lithium thiogallate (No. 31), neutral S vacancy (next to 3 Ga and 1 Li), 32-atom cell by GLLB-SC → calculated largest energy gap near the Fermi level 3.090 eV, calculated E_LUMO − E_HOMO 3.090 eV [experiment: undoped LiGaS2 (Pna21): band gap 4.15 eV]
GeSi2N4 (No. 6) by PBE (remark: doubtful: it includes the strain energy of another functional's geometry) → formation energy from the elements -0.69 eV atom⁻¹
GaAlO3 (11-20) surface (No. 160), 9.2 Å film by PBEsol → average nearest-neighbor distance ⟨dNN⟩ 1.844 Å, film thickness t from the outermost nuclear positions 8.993 Å, minimum interatomic distance 1.705 Å
platinum disulfide (No. 164), nanosheet, 5 layers by LDA (VWN) (remark: doubtful: the gap is so narrow that the bands may be inverted) → hole effective mass mh* harmonically averaged over directions 1.931 m₀
15R-silicon carbide, substitutional Al impurity at the Si site (site 3 of 5), 6.67% Al by PBEsol → unit-cell edge length a 3.088 Å, unit-cell edge length c 37.93 Å, mean dopant-site bond length (CN = 4) 1.984 Å, relative change in volume per atom 1.088 %
1T-TiS2 (P-3m1), neutral Ti vacancy, under +3% of biaxial strain in the (0001) plane, 27-atom cell by PBE+D3(BJ) → mean outward displacement of first-shell atoms from the defect site -0.012 Å, displacement d_max of the most displaced host atom 0.097 Å
diamond cubic Si (Fd-3m), (001) surface, 13.7 Å film, hydrogen-capped by SevenNet-l3i5 (machine-learned potential) → γ (relative to bulk and molecular H2) 0.470 J m-2
stannite Cu2ZnGeSe4 (I-42m), Mg substituting for Cu, 1 in 8 by PBE → unit-cell edge length a 5.712 Å, unit-cell edge length c 11.38 Å, mean dopant-site bond length (CN = 4) 2.575 Å, relative change in volume per atom 2.327 %
K2NaGaP2 (No. 15), neutral native K interstitial, 24-atom cell by PBE → displacement d_max of the most displaced host atom 0.470 Å
α-Bi2Pd (001) surface (No. 12), 11.2 Å film by r2SCAN → vacuum work function 4.21 eV
Ru2ZnGe (110) surface (No. 123), 4.2 Å film by r2SCAN → vacuum work function 4.72 eV
scandium aluminate (No. 161) by PBE → ε(0) 15.9
Ga5As3Sb2 (No. 8) by rev-vdW-DF2 → calculated band gap 0.00 eV [experiment: GaAs0.6Sb0.4 (alloy, F-43m): band gap 0.95 eV (298 K, E0 transition; flash-evaporated films and bulk samples, optical measurement)]
magnesium oxide (110) surface, 13.4 Å film by LAK → conduction band minimum below the vacuum level 2.36 eV [experiment: MgO (Fm-3m): electron affinity 1.2 eV]
Cd4S2TeSe (No. 121) by PBEsol → density ρ 5.375 g/cm3, average nearest-neighbor distance ⟨dNN⟩ 2.591 Å, unit-cell edge length a 6.065 Å, unit-cell edge length c 12.10 Å, average distance from Se to its 4 nearest neighbors 2.629 Å, average distance from Te to its 4 nearest neighbors 2.771 Å
epsilon-GaTe (P-6m2) by PBEsol+D3 → calculated largest energy gap near the Fermi level 0.494 eV, calculated E_LUMO − E_HOMO 0.494 eV [experiment: GaTe (C2/m): band gap 1.66 eV (298 K)]
MgZnO2 (No. 8), substitutional Mn impurity at the Mg site (site 1 of 2), 1 in 9 by LDA (remark: doubtful: it includes the strain energy of another functional's geometry) → substitution energy 2.60 eV
CoNiAl2 (001) surface (No. 4), 9.1 Å film by PBEsol → calculated band gap 0.00 eV
SrAl2Si2 (No. 164), substitutional Pb impurity at the Al site, 1 in 12 by PBEsol → unit-cell edge length a 4.224 Å, unit-cell edge length c 7.314 Å, mean dopant-site bond length (CN = 4) 2.716 Å, relative change in volume per atom 2.020 %
Ti2TaMoC4 (Cm) by LDA → calculated band gap 0.00 eV
InAl4Sb5 (Cm), neutral Al vacancy (site 3 of 4), 30-atom cell, from the pure elements by PBEsol → defect formation energy 2.41 eV
AgAlSSe (010) surface (No. 9), 8.3 Å film by HSE03 → conduction band minimum below the vacuum level 3.75 eV
ScIn3N4 (P-43m), C substituting for N, 1 in 16 by PBEsol → substitution energy 3.69 eV
AlSc2N3 (001) surface (No. 139), 6.5 Å film by r2SCAN → specific surface energy 1.09 J m-2